Task: estimate the DFT-r2SCAN result for the (115) face of Cu$_{11}$Pd$_2$Zn$_7$ in No. 123.
Answer: specific surface energy 1.35 J/m^2